Q: What does r2SCAN+rVV10 give for the etch step *Hf + *OH + HCl(g) → *Hf-Cl + H2O(g) (HCl turning OH into H2O) on hydroxylated monoclinic HfO2(-111), with 2.3 terminal OH, 2.3 bridging OH and 2.3 H2O per nm² (1.31 nm² cell)?
A: The product-state length of the new Hf-Cl bond is 2.58 angstrom.